Ir in place of one Pt atom in the top plane of the Pt(111) surface | rev-vdW-DF2 | Ir z-coordinate relative to the top atoms of the clean slab (positive towards vacuum) -0.13 Å | off-center displacement of Ir 0.13 Å | distance between Ir and the closest Pt atom 2.71 Å | Bader effective charge of Ir 0.11 e | largest atomic displacement in the host lattice 0.03 Å
Ir in place of one Si atom 0.4 Å below the Si-terminated TaSi2(10-12) surface | rev-vdW-DF2 | Ir z-coordinate relative to the top atoms of the clean slab (positive towards vacuum) -0.30 Å | off-center displacement of Ir 0.22 Å | distance between Ir and the closest Si atom 2.46 Å | distance between Ir and the closest Ta atom 2.63 Å | Bader effective charge of Ir -1.15 e | largest atomic displacement in the host lattice 0.52 Å